DFT results

At the r2SCAN level, defect pyrochlore KNbO₃ shows a lattice parameter a of 10.59 Å.